DFT results

| Crystal | Symmetry | Case | Method | Remark | Result |
|---|---|---|---|---|---|
| HfSiO4 | I4_1/amd, No. 141 | tin-for-hafnium substitution, charge +1, spin 1/2, about C1 symmetry, nucleus: O with 1 Si at 1.66 Å and 1 Hf at 2.12 Å, with the most spin | HSE06 | - | site-projected net spin of p character (PAW sphere) 0.495 electrons |
| diffusion of tantalum along the Σ3 (111)[1-10] symmetrical tilt grain boundary in face-centered cubic copper | - | - | PBEsol | the same calculation in r2SCAN missed its lab check | activation enthalpy of diffusion in the [1-10] direction, including any defect formation enthalpy 1.91 eV; activation enthalpy of diffusion in the [11-2] direction, including any defect formation enthalpy 1.91 eV; activation energy in the easiest direction minus the bulk value -0.06 eV; Qgb,min − Q_bulk + E_seg -0.06 eV |
| second saddle point along the path for aqueous-phase Si–N cleavage by OH⁻ in a Si(OH)3–NHSiH3 cluster representing silicon nitride | - | 2 further explicit waters, etchant at 1 mol/L, associative path; at this point: H transfer | B3LYP-D4/C-PCM | - | Si–N distance to the leaving group 1.940 Å; absolute value of the imaginary frequency 1029 cm-1 |
| amorphous oxide of Ga and Zn in the atomic ratio 5:1 | - | Ga atom (neighbours O at 1.86, 1.87 and 1.93 Å; H at 1.53 Å; nearest metal Ga at 2.81 Å; 1.53 Å from the defect) at interstitial H (charge -1; as H on metal; nearest metals Ga at 1.5 Å, Zn at 2.2 Å, Ga at 2.7 Å, Ga at 3.0 Å and Ga at 3.3 Å) | HSE06 ΔSCF on r2SCAN geometries | not checked against measurements; a learned potential made the glass; usually not the lowest form at this charge; includes a lasting rearrangement of the glass; without the cell's charged background, about 0.2 eV higher per unit of positive charge | ΔBE(Ga 2p) relative to the Ga mean in the defect-free film -0.01 eV |
| a parallel bilayer of H-WTe2 on GaS in AbbA CaC stacking | - | sites lettered from the bottom, anions in capitals, strained to a common lattice | rev-vdW-DF2 | not checked against measurements | calculated band gap 1.03 eV |
| AlN(10-10) fully covered by NH2 on the top Al sites and H on the top N sites, one per site | - | reaction N-H* + N-Ta(NH2)4* → (N)2Ta(NH2)3* + NH3 (condensation; following N-H* + TaCl5 → N-TaCl4* + HCl and then N-TaCl4* + NH3 → N-TaCl3(NH2)* + HCl and then N-TaCl3(NH2)* + NH3 → N-TaCl2(NH2)2* + HCl and then N-TaCl2(NH2)2* + NH3 → N-TaCl(NH2)3* + HCl and then N-TaCl(NH2)3* + NH3 → N-Ta(NH2)4* + HCl; the grafted Ta is bonded to one N of the surface), periodic surface cell, 0.93 nm² | RPBE//r2SCAN+rVV10 | not checked against measurements; a surface group had already gained or lost an atom, unlike in the equation; the path ends above the lowest product, and the step's own rise may be far lower; the starting fragment isn't quite the equation's | Ea,overall incl. desorption (largest energy increase from any state to a later one) 0.53 eV |
| α-AlF3(01-12), 5c site | - | ligand transfer F* + Si(CH3)3(NMe2) → NMe2* + SiF(CH3)3, which hands NMe2 to a top Al atom (originally bonded to 5 F), 1.92 nm^2 surface supercell | r2SCAN+rVV10 | - | ZPE correction to the activation energy from the adsorbed state -0.02 eV; change in zero-point energy from the separated reactants to the transition state -0.03 eV; ΔZPE_ads (before reaction) -0.01 eV |
| aqueous Si–N bond cleavage in Si(NH2)3-N(SiH3)2 (Si3N4 cluster model) by H2O with the assistance of H3PO4 | - | extra explicit waters: 3, etchant: 1 M, mechanism: associative | ωB97M-V/SMD//B3LYP-D4 | this method missed its lab check; probably overstates the barrier, as another protonated group would leave first; another of the molecules may react from a side branch more easily; ωB97M-V's Si-N barriers are far below those from measured etch rates | largest free energy barrier at 25 °C measured from the reactants or any preceding minimum 62.4 kJ mol⁻¹; log₁₀(k_TST/s⁻¹) per bond (25 °C, [etchant] = 1 M) 1.9 |